PBEsol on r²SCAN+rVV10 geometries predicts that a free-standing (-111) film of 6 cation layers cut from monoclinic (P21/c) ZrO2 (bare, doped with 2 Nd for Zr and 1 O vacancy per 44 Å² cell, dopants in the outermost cation layer) (remark: not checked against measurements) has a ΔE_sol for host + hexagonal Nd₂O₃ → Nd-doped host + monoclinic ZrO₂ of -0.455 eV per Nd and a doping-induced change in the vacuum level difference (dopant-side surface minus opposite surface) of -1.25 eV.